First-principles data

- TaSe2 in R-3m, #166, (0001) plane strained biaxially by +1.6%: HSE06+D3(BJ) theoretical E_gap 0.0 eV [experimental value: unstrained TaSe2 (2H, P63/mmc): band gap 0 eV (a metal, no gap)]
- Li4IrO4 in I4/m, #87: HISS (remark: not the ground state) theoretical E_gap 2.9 eV
- BiSbSe3 in Cm, #8: MS1 theoretical E_gap 0.6 eV
- U2RuGa8 in P4/mmm, +2.4% uniaxial strain along [001], other dimensions held: HSE06 (remark: not the ground state) theoretical E_gap 0.0 eV
- LiCu3ZrTe4 in P-43m, #215, applied [001]–[110] shear of +3.6%: HSE06 theoretical E_gap 2.2 eV
- pyrochlore-type In2Si2O7, (001) plane strained biaxially by +2%: LDA theoretical E_gap 1.7 eV
- DySnO in P4/nmm, #129: HSE06 (remark: not the ground state) theoretical E_gap 0.0 eV
- Cd3Zn3S2Se4 in P3m1: M11 theoretical E_gap 6.4 eV
- Mg2ZrNi4Ge in P4/mmm: PBEsol theoretical E_gap 0.0 eV
- TiSSe in I2_12_12_1, #24, -1% uniaxial strain parallel to [010]: PBEsol theoretical E_gap 0.9 eV
- BaMoS3 in Pm-3m, #221: HSE06 theoretical E_gap 0.0 eV
- TiCoIrAl in P4222, on the lattice of TiCoNiAl: HSE06 theoretical E_gap 0.0 eV